Simulation summary

Y8Ge3TeSe4 in R-3m by r2SCAN+rVV10 -> band centre from the Fermi level (filled shells, Te 5s) -12.77 eV, electrons per atom (filled shells, Te 5p) 4.4, band centre from the Fermi level (filled shells, Te 5p) -4.39 eV, electrons per atom (filled shells, Se 4p) 4.7, band centre from the Fermi level (filled shells, Se 4p) -4.63 eV
La8AsP3S4 in R-3m by r2SCAN+rVV10 -> band centre from the Fermi level (filled shells, As 4p) -2.50 eV, electrons per atom (filled shells, P 3p) 3.8, band centre from the Fermi level (filled shells, P 3p) -2.57 eV, electrons per atom (filled shells, S 3p) 4.6, band centre from the Fermi level (filled shells, S 3p) -4.41 eV
AgSb2Se4 in C2/m by r2SCAN+rVV10 -> band centre from the Fermi level (filled shells, Se 4p) -2.89 eV
La2Co3RuP4 in P-4m2 by r²SCAN -> band centre from the Fermi level (filled shells, Ru 4d) -2.92 eV, electrons per atom (filled shells, P 3p) 3.6, band centre from the Fermi level (filled shells, P 3p) -4.41 eV
Y6Bi3Sb2Se in C2/m by r2SCAN+rVV10 -> band centre from the Fermi level (filled shells, Sb 5s) -9.72 eV, electrons per atom (filled shells, Sb 5p) 3.9, band centre from the Fermi level (filled shells, Sb 5p) -2.84 eV, electrons per atom (filled shells, Se 4p) 4.7, band centre from the Fermi level (filled shells, Se 4p) -4.72 eV
Ba4AlAs4 in P42/nmc by r2SCAN+rVV10 -> band centre from the Fermi level (filled shells, As 4p) -1.10 eV
La4BiAsSe2 in P2/m by r2SCAN+rVV10 -> band centre from the Fermi level (filled shells, Bi 6p) -2.26 eV, electrons per atom (filled shells, As 4s) 1.5, band centre from the Fermi level (filled shells, As 4s) -10.52 eV, electrons per atom (filled shells, As 4p) 3.8, band centre from the Fermi level (filled shells, As 4p) -2.56 eV, electrons per atom (filled shells, Se 4p) 4.5
AlTa2Te4 in P21/c by r2SCAN+rVV10 -> band centre from the Fermi level (filled shells, Te 5p) -3.01 eV